| Compound | Symmetry | System | Functional | Density of states within about 0.4 eV of the Fermi level [states/eV per atom] |
|---|---|---|---|---|
| TiAgAl₃ | R3m | neutral aluminum-on-titanium antisite defect, supercell of 35 atoms | SOGGA11 | 0.497 |
| Sn₂Si₃ | Cm | indium dopant on a tin site (site 1 of 4), substitution level 1/12 | HSE03 | 0.075 |